formula & case & method & remark & result \\
\hline
V_O in amorphous In-Sc-O (In:Sc = 5:1 at. ratio) & mean over sites & HISS & a learned potential made the glass; leaves out levels buried in the valence band, so may be too shallow & filled KS defect level referenced to the conduction-band minimum, charge 0 -1.61 eV \\
a-SnO$_2$ with interstitial H & mean over sites & HISS & a learned potential made the glass; not checked against measurements; leaves out levels buried in the valence band, so may be too shallow; some of its traps are shallow in r2SCAN, and may ionise in a larger cell & occupied KS defect state energy referenced to the conduction-band minimum in the -1 charge state, as OH beside two trapped electrons -1.46 eV \\